DFT results

Q: What does transition-state theory on r2SCAN+rVV10 (no better than guessing on published processes) give for the initial uptake of WF6 with no inhibitor on clean tungsten (110) versus OH-terminated amorphous SiO₂ (4.1 OH/nm²) (precursor gas at 10 Pa) (remark: this method missed its lab check on sticking probabilities; first steps on ideal surfaces, not a film's selectivity; one patch of a glass that a learned potential made; the slab has a lower form; this approach missed its lab check on selectivity)?
A: The log10 uptake rate on W(110) minus log10 uptake rate on SiO₂ at 250 °C is 4.8, the log10 uptake rate on W(110) minus log10 uptake rate on SiO₂ at 400 °C is 4.9 and the log10 uptake rate on W(110) minus log10 uptake rate on SiO₂ at 550 °C is 4.8.